{"compound": "a-In-Zn-O (In:Zn = 1:3) containing an O_i defect", "system": "at a site where it rests at charge 0 as a peroxide ion, with O bonded to Zn at 2.08 Å, In at 2.27 Å, and O bonded to Zn at 2.02 Å, Zn at 2.02 Å, Zn at 2.05 Å", "method": "HSE06 (relaxed in HSE06)", "remark": "a learned potential made the glass; not checked against measurements, and a related check on crystals missed; one site in one model; includes a lasting rearrangement of the glass", "transition level below conduction band (0/-1) [eV]": 0.12, "transition level below conduction band (-1/-2) [eV]": 1.17, "transition level above valence band (0/-2) [eV]": 1.34, "transition level above valence band (0/-1) [eV]": 1.87, "transition level above valence band (-1/-2) [eV]": 0.81}
{"compound": "wurtzite GaN", "space_group": "P63mc", "system": "Si on Ga's site next to a vacancy of N, net spin 1 μB at charge +3 and 0 μB at charge +2, in a metastable form at charge +2", "method": "HSE06", "remark": "one charge is never the lowest (negative U); the pair isn't bound at some charges; such barriers missed their lab check, and real ones can be far lower", "Marcus capture barrier (electron capture at charge +3) [eV]": 0.89, "classical capture barrier from the configuration-coordinate curves (hole capture at charge +2) [eV]": 0.07, "Marcus capture barrier (hole capture at charge +2) [eV]": 0.07}
{"compound": "TiSi2 (titanium disilicide)", "space_group": "Fddd, orthorhombic", "system": "(001)-oriented surface, axes: 4.8 × 8.3 × 8.5 Å", "method": "r2SCAN+rVV10//rev-vdW-DF2", "remark": "not checked against measurements", "work function [eV]": 3.8, "experimental value": "TiSi2 (Fddd): work function 4 eV"}
{"compound": "gas-phase reaction Ir(EtCp)(chd) → Ir(CH3)(chd) + cyclo[C(CH2)CHCHCHCH]", "system": "chd: 1,3-cyclohexadiene", "method": "CCSD(T)//PBE0-D3(BJ)", "remark": "the same calculation in ωB97M-V missed its lab check on main-group barriers; the saddle lies below the separated products", "activation enthalpy at 298 K (one step) [kJ/mol]": 312.7}